First-principles data

GGA-PBEsol predicts that copper replacing hafnium in monoclinic hafnium(IV) oxide (defect charge -2, 1 unpaired spin, with off-site relaxation of Cu) has a distance from Cu to O (the 4th nearest O among the neighbors of Cu and of its starting site) of 2.08 Å, a stretching force constant between Cu and O (the 4th nearest O among the neighbors of Cu and of its starting site) of 1.8 eV/Å², a distance from Cu to O (the 5th nearest O among the neighbors of Cu and of its starting site) of 2.81 Å, a stretching force constant between Cu and O (the 5th nearest O among the neighbors of Cu and of its starting site) of -0.7 eV/Å², a distance from Cu to O (the 6th nearest O among the neighbors of Cu and of its starting site) of 2.83 Å and a stretching force constant between Cu and O (the 6th nearest O among the neighbors of Cu and of its starting site) of -0.8 eV/Å².